HSE06 run on InSnBi (space group P3m1), (11-20)-oriented surface, 6.8 Å film (remark: doubtful: it includes the strain energy of another functional's geometry) finished: specific surface energy = 0.25 J m-2
PBEsol run on Ca2AlO4 (space group I4/mmm), neutral missing O atom (next to 2 Al), 35-atom cell finished: D(E) averaged from about 0.4 eV below to about 0.4 eV above EF = 0.589 states/eV per atom
r2SCAN+SOC run on TaNb2C2 (space group R-3m) finished: D(E) averaged from about 0.2 eV below to about 0.2 eV above EF = 0.337 states/eV per atom
HSE06 run on α-tin, substitutional Hf, 1 in 32 (remark: doubtful: it includes the strain energy of another functional's geometry) finished: ΔE_sub = 1.99 eV
TM run on VFe2S4 (space group Cm) finished: theoretical energy band gap = 0.00 eV
LDA run on TlSe-type KInS2, (101)-oriented surface, 12.6 Å film finished: IP = 4.85 eV
HSE06 run on Sn2Ge3C (space group Cm), neutral missing Ge atom (next to 1 C), 30-atom cell, from the pure elements (remark: doubtful: it includes the strain energy of another functional's geometry) finished: E_form = 0.60 eV
WC run on rhombohedral LaNiO3, substitutional Sr on the La site, 1 in 8 finished: D(E) averaged from about 0.4 eV below to about 0.4 eV above EF = 0.561 states/eV per atom, total spin magnetic moment of the cell = 0.000 μ_B, maximum atom-resolved spin moment = 0.000 μ_B
r²SCAN run on Ag3Zn4Al2 (space group C2/m), substitutional Pt on the Ag site (next to 2 Ag, 4 Al and 6 Zn), 1 in 12 (remark: doubtful: the k-mesh, or the interpolation on it, may be too coarse) finished: lattice constant a = 12.10 angstrom, unit-cell edge length b = 3.899 angstrom, c = 6.233 angstrom
r²SCAN run on CoPt4Pd (space group P4/mmm), (110) surface, 7.7 Å film finished: total magnetic moment per atom = 0.55 Bohr magnetons per atom
SG4 run on BaIn (space group Cmcm), (010)-oriented surface, 18.7 Å film finished: vacuum work function = 2.00 eV
r2SCAN+D3(BJ) run on Y4N2STe2 (space group C2/m), (010)-oriented surface, 7.9 Å film (remark: doubtful: it includes the strain energy of another functional's geometry) finished: specific surface energy = 1.17 J m-2
sX-LDA run on ZnPbF6 (space group R-3), (10-10)-oriented surface, 4.6 Å film finished: IP = 10.54 eV
rev-vdW-DF2 run on Y8Ge5Te (space group I-4) finished: D(E) averaged from about 0.4 eV below to about 0.4 eV above EF = 0.683 states/eV per atom
optB86b-vdW run on Mn2TiS4 (space group C2/m) (remark: doubtful: it includes the strain energy of another functional's geometry) finished: formation energy per atom = -1.02 eV atom⁻¹
r²SCAN run on LaRu2Ga2 (space group I4/mmm), Pt substituting for Ru, 1 in 10 finished: lattice constant a = 4.440 angstrom, c = 9.557 angstrom, average of the 4 shortest interatomic distances from the doping site = 2.521 angstrom, change in cell volume per atom = 0.057 %
r²SCAN run on IrRhAl2 (space group Fm-3m), (110) surface, 6.3 Å film finished: vacuum work function = 4.93 eV
PBEsol+U run on Ba3ZrTi2O9 (space group P-3m1), neutral missing Ti atom, 30-atom cell finished: total spin magnetic moment of the cell = 4 μ_B, maximum atom-resolved spin moment = 0.668 μ_B
r²SCAN run on CoPt (space group P-3m1), (10-10)-oriented surface, 6.9 Å film (remark: doubtful: the cells may differ in a second way, such as a distortion that only some of them made, so their differences needn't come from the stated change) finished: D(E) averaged from about 0.2 eV below to about 0.2 eV above EF = 0.858 states/eV per atom, DOS spin polarization near EF = -56.18 %, maximum atom-resolved spin moment = 2.152 μ_B
HSE06 run on Sc2S (space group P63/mmc) (remark: doubtful: it includes the strain energy of another functional's geometry) finished: formation energy per atom = -1.29 eV atom⁻¹
r²SCAN run on FeCoAl2 (space group I41/amd) (remark: doubtful: the cells may be in different spin or electronic states, so their differences needn't come from the stated change) finished: D(E) averaged from about 0.4 eV below to about 0.4 eV above EF = 0.580 states/eV per atom, DOS spin polarization near EF = -60.51 %, maximum atom-resolved spin moment = 1.146 μ_B
MACE-MPA-0 (machine-learned potential) run on Pt2CuAl2 (space group P4/mbm), substitutional Fe on the Pt site, 1 in 12 finished: ΔE_sub = 1.67 eV
r²SCAN run on Ti4MnIr (space group P4/mmm), substitutional Ag on the Ir site, 1 in 4 finished: D(E) averaged from about 0.4 eV below to about 0.4 eV above EF = 1.046 states/eV per atom, DOS spin polarization near EF = -25.33 %, maximum atom-resolved spin moment = 1.910 μ_B
r2SCAN-L run on Nb2WCN2 (space group P-6m2), P substituting for N, 1 in 8 finished: D(E) averaged from about 0.4 eV below to about 0.4 eV above EF = 0.244 states/eV per atom